DFT results

Sr2CuGe2O7 [P-42_1m, #113] by HSE06 -> calculated band gap 3.51 eV
Ga3Al3AsSb5 [P3m1, #156], neutral Ga-on-Al antisite (GaAl) (site 3 of 3), 36-atom simulation cell by HSE06 -> calculated width of the largest electronic gap close to E_F 0.670 eV, calculated HOMO-LUMO energy gap ΔE_HL 0.670 eV